First-principles data

With r2SCAN ΔSCF on r2SCAN+rVV10 geometries, we obtain for a surface Al atom (bonded to 3 N; 2.0 Å below the adsorbate-free surface's top heavy atom) beside intact adsorbed MoO2Cl2 on AlN(0001) with a 3:4 ratio of adsorbed F to top-layer Al (coverage 1.00 per nm²) (remark: its lab check passed, but had no case like this; the slab has an unscreened polarization field; a bond of the surface opens) a final-state (screening) part of the Al 2p3/2 shift (relative to the substrate's own line) of 0.18 eV.